Q: What does LDA give for the Ti-Pd compound Ti5Pd in Cmmm ([100] axis strained uniaxially by +1%)?
A: The DOS within ~0.2 eV of EF is 1.443 states/eV per atom.

Task: estimate the MS0 result for Ti6C (titanium carbide) in P-31m (with the lattice vectors of Ti6N).
Answer: DOS within ~0.2 eV of EF 0.631 states/eV per atom